| compound | method | remark | dTS(Mo-C), breaking bond [Å] | imaginary frequency of the transition state (magnitude, rigid slab) [1/cm] | Bader charge on the adsorbate in the transition state (net) [e] | zero-point vibrational energy correction to the forward reaction barrier [eV] |
|---|---|---|---|---|---|---|
| the reaction Mo(C6H6)* → Mo* + C6H6* on Mo(321) | rev-vdW-DF2 | the barrier may be far too high, as the path may not begin at the reactant's lowest pose; DFT didn't follow the whole path | 2.76 | 28 | -0.93 | 0.02 |